HSE06 gives a beryllium atom occupying an arsenic lattice site (BeAs) in α-As2Se3 (Wyckoff position 4e, coordinated by 3 Se at 2.42 Å on average) a nearest-neighbor Be-Se distance (charge state +1) of 2.15 angstrom, an off-center distance of the Be dopant, charge state +1 of 1.42 angstrom, a nearest-neighbor Be-Se distance (charge state -1) of 2.13 angstrom and an off-center distance of the Be dopant, charge state -1 of 1.02 angstrom. LAK on r2SCAN geometries gives an H on metal at an O vacancy holding two H (charge +2) in amorphous 1:1:2 indium-gallium-zinc oxide (remark: such values missed their lab check, which had only other elements; a learned potential made the glass; some sites include a lasting rearrangement of the glass) an average absolute value of C_Q(²H) across 8 sites of 0.049 MHz, a min. absolute ²H QCC (C_Q, 8 sites) of 0.034 MHz, an unsigned quadrupolar coupling C_Q of the ²H nucleus, greatest value among 8 sites of 0.069 MHz and a site-to-site variation in the absolute ²H quadrupole coupling constant C_Q (1σ, 8 sites) of 0.012 MHz. HISS predicts that an O vacancy near the interface of SiO2 on strain-relaxed Si0.25Ge0.75(001) (layer: amorphous SiO2, distance from interface 1: 0.0 Å, bonded atoms: 2 Si) (remark: one site in one model; shallow levels aren't counted) has a charge state stable throughout the band gap of Si0.25Ge0.75 of 0.00 e. r2SCAN predicts that argon at an interstitial site (Ar_i) in GaAl3P4 (No. 215) (alloy with ordered site occupancies) has a Bader charge on Ar for defect charge state q = +2 of -0.08 e and a Bader charge on Ar for defect charge state q = 0 of -0.24 e. optB86b-vdW on r2SCAN geometries predicts that a scandium atom occupying a tantalum lattice site (ScTa) in TaSi2 (No. 180) (remark: not checked against measurements) has a heat of solution of scandium (references: bulk Sc and bulk Ta) of -0.03 eV. HISS predicts that W_Si near the SiO2/Si3N4 interface (site in the amorphous SiO2 film, 1.2 Å off interface 2, bonds to 1 nitrogen and 3 oxygen) (remark: one site in one model; includes a wider rearrangement of the stack; the same calculation in HSE06 missed its lab check) has a U_eff = E(q+1) + E(q−1) − 2E(q) at q = 0 of 2.25 eV. r2SCAN on HSE06 geometries predicts that a germanium atom occupying an aluminum lattice site next to a hafnium atom occupying an aluminum lattice site (GeAl–HfAl) in AlN (charge +1, spin 1/2, about C1 symmetry, nucleus: Al with 4 N at 1.88 to 1.89 Å, 3.16 Å from the atom with the most spin) (remark: this charge is never the stable one; the isotropic part lacks core polarization) has an isotropic component of the aluminum-27 hyperfine interaction of 29.6 MHz and a b(²⁷Al) = (A_∥ − A_iso)/2 of 2.02 MHz. r2SCAN gives a magnesium atom occupying a silicon lattice site next to oxygen at an interstitial site (Mg_Si–O_i) in 4H-SiC (global-minimum configuration found for each charge state) (remark: not checked against measurements) a relaxation volume of the defect with charge -2, electron chemical potential at the VBM of 17.4 Å3, a V_rel (q = -2, E_F = CBM) of 16.7 Å3, a rate of change of the formation energy with equibiaxial tensile strain in (001), charge -2, Fermi level at the top of the valence band of -443 meV/%, a dE_f/dε for uniaxial stress ∥ [100] (ε > 0 in tension, q = -2, E_F = E_VBM, min. over orientations) of -269 meV/% and a maximum strain derivative of the defect formation energy over orientations, uniaxial tension along [100], charge state -2, Fermi level at the VBM of -118 meV/%. r2SCAN predicts that a Zn atom (bonded to 4 O at 1.88 to 2.07 Å) in amorphous Ga-Zn oxide (Ga:Zn = 1:1) (defect-free, quenched sample 8) (remark: such values missed their lab check; a learned potential made the glass) has a C_Q(⁶⁷Zn) of 25.4 MHz and an asymmetry η_Q of the quadrupole coupling tensor of 0.43. HSE06 gives Au on Si's site next to Se on Si's site in diamond cubic Si (Fd-3m) (charge +1, spin 1, about C3v symmetry, nucleus: Si with 4 Si at 2.35 to 2.36 Å, 5.84 Å from the atom with the most spin, mean of 3 alike) (remark: the ground state is unsure; the isotropic part lacks core polarization) a Si-29 contact hyperfine constant of -5.89 MHz and a b(²⁹Si) (A∥ = a + 2b) of -1.42 MHz. HSE06 gives V_O with added F near the a-Al2O3/a-SiO2 interface (2.1 Å from interface 1 on the amorphous Al2O3 side) (remark: one site in one model; a metastable level; the glass itself may hold the carrier; this method missed its lab check) a trap energy E_T − E_V for the +1/0 transition, with respect to the a-Al2O3 valence band of 5.03 eV. r2SCAN+rVV10 predicts that a W atom (bonded to 5 Cl, and to 4 Co of the surface) of intact adsorbed WCl5 on clean Co(0001) surface (θ = 1.19 nm⁻²) has a shortest W-Cl bond distance of 2.34 angstrom, a maximum W–Cl bond length of 2.52 angstrom, a smallest r(W–Co) to a substrate atom of 2.44 angstrom, a maximum W–Co bond distance to the substrate of 3.01 angstrom and a height z (z = 0 at the top heavy atom of the adsorbate-free surface) of 2.1 angstrom. LAK on r2SCAN geometries gives an O atom (bonded to 2 In and 1 Ga; 2.58 Å from the defect) at an O vacancy holding two H (charge 0; as two H on metals; the missing O was bonded to 3 In and 1 Ga; nearest metals Ga at 2.1 Å, In at 2.2 Å, In at 2.2 Å, In at 2.3 Å and In at 3.6 Å) in In-Ga-O in the amorphous phase (In:Ga at. ratio 3:1) (remark: such values missed their lab check; a learned potential made the glass) a ¹⁷O QCC (C_Q) of 4.49 MHz. r2SCAN on HSE06 geometries predicts that a silicon atom occupying a boron lattice site next to a boron vacancy (SiB–VB) in hexagonal BN (at the measured lattice, charge -3, spin 1/2, about C1 symmetry, nucleus: N with 2 B at 1.44 to 1.57 Å and 1 Si at 1.69 Å, part of the defect, 1.69 Å from the atom with the most spin) has a C_Q(¹⁴N) of -3.26 MHz and a spin-up minus spin-down electron count in the atom's Voronoi cell of 0.075 electrons. r2SCAN on HSE06 geometries gives a silver atom occupying an aluminum lattice site (AgAl) in α-Al2O3 (No. 167) (charge +1, spin 1/2, about C1 symmetry, nucleus: Al with 6 O at 1.82 to 1.99 Å, 2.85 Å from the atom with the most spin) (remark: the isotropic part lacks core polarization) an isotropic component of the aluminum-27 hyperfine interaction of -7.27 MHz and a b(²⁷Al) = (A_∥ − A_iso)/2 of 0.41 MHz. r2SCAN+rVV10 gives an F atom (in C4F5; bonded to C; F-C 1.36 Å) of reacted octafluorocyclobutane (split into C4F5 (on N and Si) and 3 × F (on Si)) on bare β-Si3N4(0001) (coverage 0.67 per nm²) (remark: the surface is metastable, as it has a lower form; other products may be lower) a height z (z = 0 at the top heavy atom of the adsorbate-free surface) of 1.0 angstrom.